DFT results

Crystal & Method & Nearest-neighbor Zr-Zr distance (shortest) [Å] \\
\hline
symmetric tilt grain boundary in hcp Zr with tilt axis [1-210] and grain boundary plane (10-11) & DFT-r2SCAN & 3.00 \\